crystal & case & method & remark & result \\
\hline
I in place of one Si atom in the top plane of the Ni/Si-terminated NiSi(010) surface & axes b < a < c, I relaxes off the site & rev-vdW-DF2 & this method missed its lab check on pure metals & substitution energy of I for Si (I referenced to gas-phase HI minus ½ H$_2$, Si to solid Si) -1.11 eV; segregation energy relative to the equivalent site 5.0 Å below the surface (negative if this site is favored) -4.49 eV \\
B-doped Nb(110) (one substitutional dopant, site 2.2 Å below the surface) & - & r2SCAN+rVV10 on rescaled rev-vdW-DF2 geometries & the same calculation in rev-vdW-DF2 missed its lab check on pure metals & substitution energy E$_{sub}$ with BH$_3$ gas minus 3/2 H$_2$ as the B reservoir and solid Nb as the Nb reservoir -0.07 eV; segregation energy relative to the equivalent site 4.6 Å below the surface (negative if this site is favored) -0.26 eV \\